Computed values

Calculations on SiF₃I* → SiF₂I* + F* on the Si-terminated Mo₃Si(110) surface with rev-vdW-DF2 (remark: DFT didn't follow the whole path) yield a transition-state Si–F bond length for the bond being broken of 1.66 Å, a modulus of the imaginary harmonic frequency of the transition structure on a rigid slab of 144 cm-1, a total net Bader charge of the adsorbed species in the TS geometry of -0.23 e and a ZPE(TS) − ZPE(reactant state) of -0.03 eV.
With rev-vdW-DF2, we obtain for SiF₂* → SiF* + F* on the Si-terminated NiSi₂(111) surface a transition-state Si–F bond length for the bond being broken of 2.09 Å, a modulus of the imaginary harmonic frequency of the transition structure on a rigid slab of 160 cm-1, a total net Bader charge of the adsorbed species in the TS geometry of -0.62 e and a ZPE(TS) − ZPE(reactant state) of -0.03 eV.